1. Th2Ge3Te [Ama2]: DFT-r2SCAN atomic volume 25.6 Å3/atom
2. NdYBI8 [C2]: DFT-r2SCAN atomic volume 49.5 Å3/atom
3. Cu5Al5GeO12 [Pm]: r²SCAN+U atomic volume 10.1 Å3/atom
4. NiCu2Al3 [P-3m1]: DFT-r2SCAN atomic volume 12.4 Å3/atom
5. Ba3Sc2W2O12 [Pn-3m]: DFT-r2SCAN atomic volume 14.0 Å3/atom
6. MgHf(BO3)2 [R-3]: DFT-r2SCAN atomic volume 9.8 Å3/atom
7. KAgMgSnO4 [P21/c]: HSEsol atomic volume 13.0 Å3/atom
8. ScO(OH) [R-3m]: vdW-DF-cx atomic volume 9.6 Å3/atom
9. LiLa3SnTe3 [P21/m]: DFT-r2SCAN atomic volume 34.0 Å3/atom
10. Na2Sc3Te4 [P-3m1]: r²SCAN+rVV10 atomic volume 29.3 Å3/atom
11. MgSbTe3 [R3m]: DFT-r2SCAN atomic volume 30.4 Å3/atom
12. La6Sn2C [Fm-3m]: DFT-r2SCAN atomic volume 30.0 Å3/atom